DFT results

Calculations on PtSiSb (space group Pbca) with DFT-HSE06 yield a HSE06 hole complexity factor of 4.9, a m_h* in the lightest direction (HSE06) of 0.21 m₀, a maximum effective mass of holes over all directions with the HSE06 hybrid functional of 0.33 m₀, a smallest HSE06 direct gap between the top two valence bands near the band edge of 0.21 eV, an assured HSE06 complexity factor for holes of 4.4 and an assured hole density-of-states effective mass (HSE06) of 0.66 m₀.
Calculations on Ca3Hg2Se5 (space group I-4m2) with DFT-HSE06 yield a HSE06 hole complexity factor of 1.2, a m_h* in the lightest direction (HSE06) of 0.93 m₀, a smallest HSE06 direct gap between the top two valence bands near the band edge of 0.08 eV, an assured HSE06 complexity factor for holes of 1.2 and an assured hole density-of-states effective mass (HSE06) of 1.55 m₀.
Calculations on CdAu2SnTe2Se2 (space group C2) with DFT-HSE06 yield a HSE06 hole complexity factor of 1.3, a m_h* in the lightest direction (HSE06) of 0.39 m₀, a maximum effective mass of holes over all directions with the HSE06 hybrid functional of 1.71 m₀, a smallest HSE06 direct gap between the top two valence bands near the band edge of 0.18 eV, an assured HSE06 complexity factor for holes of 1.3 and an assured hole density-of-states effective mass (HSE06) of 0.81 m₀.
With DFT-HSE06, we obtain for HfZr2N4 (space group Cmcm) a HSE06 hole complexity factor of 1.4, a m_h* in the lightest direction (HSE06) of 0.36 m₀, a maximum effective mass of holes over all directions with the HSE06 hybrid functional of 2.70 m₀, a smallest HSE06 direct gap between the top two valence bands near the band edge of 0.35 eV, an assured HSE06 complexity factor for holes of 1.4 and an assured hole density-of-states effective mass (HSE06) of 1.05 m₀.
Calculations on Sr2P2Se6 (space group P2_1/c) with DFT-HSE06 yield a HSE06 hole complexity factor of 1.2, a m_h* in the lightest direction (HSE06) of 1.49 m₀, a maximum effective mass of holes over all directions with the HSE06 hybrid functional of 3.24 m₀, a smallest HSE06 direct gap between the top two valence bands near the band edge of 0.00 eV, an assured HSE06 complexity factor for holes of 1.0 and an assured hole density-of-states effective mass (HSE06) of 1.81 m₀.
Calculations on PbSnTe2 (space group R-3m) with DFT-HSE06 yield a HSE06 hole complexity factor of 3.9, a m_h* in the lightest direction (HSE06) of 0.04 m₀, a maximum effective mass of holes over all directions with the HSE06 hybrid functional of 0.04 m₀, a smallest HSE06 direct gap between the top two valence bands near the band edge of 1.34 eV, an assured HSE06 complexity factor for holes of 1.2 and an assured hole density-of-states effective mass (HSE06) of 0.05 m₀.
With DFT-HSE06, we obtain for stannite-type Cu2CdSiTe4 a HSE06 hole complexity factor of 2.0, a m_h* in the lightest direction (HSE06) of 0.39 m₀, a maximum effective mass of holes over all directions with the HSE06 hybrid functional of 0.43 m₀, a smallest HSE06 direct gap between the top two valence bands near the band edge of 0.00 eV, an assured HSE06 complexity factor for holes of 2.0 and an assured hole density-of-states effective mass (HSE06) of 0.67 m₀.
Calculations on chalcopyrite-type zinc germanium diphosphide with DFT-HSE06 yield a HSE06 hole complexity factor of 1.3, a m_h* in the lightest direction (HSE06) of 0.38 m₀, a maximum effective mass of holes over all directions with the HSE06 hybrid functional of 0.44 m₀, a smallest HSE06 direct gap between the top two valence bands near the band edge of 0.02 eV, an assured HSE06 complexity factor for holes of 1.3 and an assured hole density-of-states effective mass (HSE06) of 0.49 m₀.
Calculations on In2SnTe (space group I-42d) with DFT-HSE06 yield a HSE06 hole complexity factor of 1.6, a m_h* in the lightest direction (HSE06) of 0.49 m₀, a maximum effective mass of holes over all directions with the HSE06 hybrid functional of 0.49 m₀, a smallest HSE06 direct gap between the top two valence bands near the band edge of 0.00 eV, an assured HSE06 complexity factor for holes of 1.6 and an assured hole density-of-states effective mass (HSE06) of 0.66 m₀.
With DFT-HSE06, we obtain for AlGeO3 (space group P-31m) a HSE06 hole complexity factor of 1.4, a m_h* in the lightest direction (HSE06) of 0.33 m₀, a maximum effective mass of holes over all directions with the HSE06 hybrid functional of 1.61 m₀, a smallest HSE06 direct gap between the top two valence bands near the band edge of 0.93 eV, an assured HSE06 complexity factor for holes of 1.4 and an assured hole density-of-states effective mass (HSE06) of 0.90 m₀.
With DFT-HSE06, we obtain for chalcopyrite magnesium silicon arsenide a HSE06 hole complexity factor of 0.9, a m_h* in the lightest direction (HSE06) of 0.25 m₀, a maximum effective mass of holes over all directions with the HSE06 hybrid functional of 0.53 m₀, a smallest HSE06 direct gap between the top two valence bands near the band edge of 0.20 eV, an assured HSE06 complexity factor for holes of 0.9 and an assured hole density-of-states effective mass (HSE06) of 0.36 m₀.
With DFT-HSE06, we obtain for Cu3AuIn4Te8 (space group P1) a HSE06 hole complexity factor of 1.3, a m_h* in the lightest direction (HSE06) of 0.40 m₀, a maximum effective mass of holes over all directions with the HSE06 hybrid functional of 0.43 m₀, a smallest HSE06 direct gap between the top two valence bands near the band edge of 0.02 eV, an assured HSE06 complexity factor for holes of 1.3 and an assured hole density-of-states effective mass (HSE06) of 0.50 m₀.
With DFT-HSE06, we obtain for ScInS2 (space group P6_3/mmc) a HSE06 hole complexity factor of 1.5, a m_h* in the lightest direction (HSE06) of 0.14 m₀, a maximum effective mass of holes over all directions with the HSE06 hybrid functional of 0.67 m₀, a smallest HSE06 direct gap between the top two valence bands near the band edge of 1.39 eV, an assured HSE06 complexity factor for holes of 1.5 and an assured hole density-of-states effective mass (HSE06) of 0.39 m₀.
Calculations on diamond-cubic Ge (space group Fd-3m) with DFT-HSE06 yield a HSE06 hole complexity factor of 1.9, a m_h* in the lightest direction (HSE06) of 0.26 m₀, a maximum effective mass of holes over all directions with the HSE06 hybrid functional of 0.26 m₀, a smallest HSE06 direct gap between the top two valence bands near the band edge of 0.00 eV, an assured HSE06 complexity factor for holes of 1.9 and an assured hole density-of-states effective mass (HSE06) of 0.39 m₀.
Calculations on Mg4Te3Se (space group P-43m) with DFT-HSE06 yield a HSE06 hole complexity factor of 1.9, a m_h* in the lightest direction (HSE06) of 1.00 m₀, a maximum effective mass of holes over all directions with the HSE06 hybrid functional of 1.00 m₀, a smallest HSE06 direct gap between the top two valence bands near the band edge of 0.00 eV, an assured HSE06 complexity factor for holes of 1.9 and an assured hole density-of-states effective mass (HSE06) of 1.54 m₀.
Calculations on SrIn2As2 (space group P6_3/mmc) with DFT-HSE06 yield a HSE06 hole complexity factor of 2.3, a m_h* in the lightest direction (HSE06) of 0.04 m₀, a maximum effective mass of holes over all directions with the HSE06 hybrid functional of 0.46 m₀, a smallest HSE06 direct gap between the top two valence bands near the band edge of 0.91 eV, an assured HSE06 complexity factor for holes of 2.3 and an assured hole density-of-states effective mass (HSE06) of 0.17 m₀.